{"formula": "Rh8Ru2V", "sg": "No. 12", "xc": "r2SCAN meta-GGA", "ΔH_f [eV atom⁻¹]": -0.12}
{"formula": "Fe2Rh", "sg": "P4/mmm", "xc": "r2SCAN meta-GGA", "mean atomic volume [Å^3/atom]": 12.8}
{"formula": "C21H14N2O3", "sg": "No. 4", "xc": "r²SCAN+rVV10", "electron effective mass along the b axis [m0]": 15, "electron effective mass along a [m0]": 16}
{"formula": "Bi2SbSe4", "sg": "No. 12", "xc": "r²SCAN+rVV10", "abs(C_Q) for Sb [MHz]": 357, "highest Sb NQR frequency [MHz]": 107}
{"formula": "VLiF3", "sg": "No. 161", "xc": "r²SCAN+U", "mean Bader effective charge Q_B of Li [e]": 0.92, "mean Bader effective charge Q_B of V [e]": 1.62, "mean Bader effective charge Q_B of F [e]": -0.84}
{"formula": "C17H14BrMnN2O4S", "sg": "No. 2", "xc": "r²SCAN+rVV10", "mean Bader effective charge Q_B of N [e]": -1.30, "mean Bader effective charge Q_B of H [e]": 0.08, "mean Bader effective charge Q_B of Mn [e]": 1.20, "mean Bader effective charge Q_B of C [e]": 0.33, "mean Bader effective charge Q_B of O [e]": -1.21, "mean Bader effective charge Q_B of S [e]": 0.09}
{"formula": "Ca2AcSbO6", "sg": "Pc", "xc": "r2SCAN meta-GGA", "calculated E_gap [eV]": 4.54}
{"formula": "NiCu", "sg": "Pmma", "xc": "r2SCAN meta-GGA", "average Bader volume per Ni atom [Å³]": 11.0, "average Bader volume per Cu atom [Å³]": 10.8}
{"formula": "GaAgBa3", "sg": "No. 12", "xc": "r2SCAN meta-GGA", "maximum ρλ over the transport axes [×10⁻¹⁶ Ω m²]": 130, "current spin polarisation P [%]": -5}
{"formula": "TcClF3", "sg": "No. 65", "xc": "r²SCAN+rVV10", "mean Bader effective charge Q_B of Tc [e]": 2.10, "mean Bader effective charge Q_B of Cl [e]": -0.28, "mean Bader effective charge Q_B of F [e]": -0.61}
{"formula": "PaCo2Rb3O6", "sg": "No. 12", "xc": "r²SCAN+U", "effective valence band density of states (300 K) [per cm³]": 1.6e+20, "energy offset ΔE to the next same-spin valence band [eV]": 0.00, "ΔE to VB top of opposite spin [eV]": 0.20}
{"formula": "Sr2Pd3GeSb4", "sg": "P-4m2", "xc": "r2SCAN meta-GGA", "mean atomic volume [Å^3/atom]": 24.3}